Computed values

compound & case & theory & remark & number of the slab's bonds left broken between the atoms that remain, after relaxing & new-bond count of the slab between retained atoms, after relaxing \\
\hline
hydroxylated α-cristobalite SiO2(101) surface (4.9 ≡Si–OH per nm²) with HF added at 2.5 per nm² & one impact of a neutral 50 eV Ar atom, at normal incidence, lateral offsets 1.30 Å from O (1.1 Å down from the top) and 0.26 Å from Si (2.1 Å down from the top), surface at 0 K & r2SCAN molecular dynamics & not checked against measurements; a longer run might end differently; one trajectory, not a mean & 1 & 1 \\